DFT results

crystal  system  method  remark  surface formation energy [J m⁻²]  measured
wolframite-type NiWO4 (001) surface  9.7-Å-thick slab  PBE+U  doubtful: it includes the strain energy of another functional's geometry  1.18  -
Bi-I (11-20) surface  11.5-Å-thick slab  DFT-PBE  -  0.35  Bi (phase not stated): mean surface energy = 0.5 J/m² (513 K)